Computed values

Calculations on TlAl(CO3)2 (R-3) with hybrid DFT (HSE06) yield a calculated E_g of 5.36 eV.
With DFT (r2SCAN), we obtain for FeNiPd (I4mm) a calculated E_g of 0.00 eV.
With hybrid DFT (HSE06), we obtain for SmDy3S6 (P21/m) (remark: 4f levels left out) a calculated E_g of 1.84 eV.
With hybrid DFT (HSE06), we obtain for La2Y3ScTe6 (C2/m) a calculated E_g of 0.00 eV.
Calculations on BiHP4O12 (P-1) with DFT (r2SCAN) yield a calculated E_g of 5.77 eV.
With hybrid DFT (HSE06), we obtain for SrCaAg2Bi2 (P-3m1) a calculated E_g of 0.00 eV.
Calculations on MgMnTe2 (R3m) with r²SCAN+rVV10 yield a calculated E_g of 2.17 eV.
With hybrid DFT (HSE06), we obtain for C12H15NO (P21) a calculated E_g of 5.07 eV.
With DFT (r2SCAN), we obtain for Ba2Pt6InGa (R-3m) a calculated E_g of 0.00 eV.
Calculations on Zr2Pt9Al (P4/mmm) with DFT (r2SCAN) yield a calculated E_g of 0.00 eV.
Calculations on C2H6ClCuSe (P21/c) with hybrid DFT (HSE06) yield a calculated E_g of 4.10 eV.
Calculations on GdYMn2Cl2 (P3m1) with hybrid DFT (HSE06) yield a calculated E_g of 0.00 eV.
With hybrid DFT (HSE06), we obtain for AgCd2(PO4)2 (P-1) a calculated E_g of 2.19 eV.
With hybrid DFT (HSE06), we obtain for FrVN2 (Fd-3m) a calculated E_g of 1.23 eV.
With hybrid DFT (HSE06), we obtain for MnRhS4 (P21/c) a calculated E_g of 0.71 eV.
With r²SCAN+rVV10, we obtain for EuSn2O2(OH)2 (P21) a calculated E_g of 0.00 eV.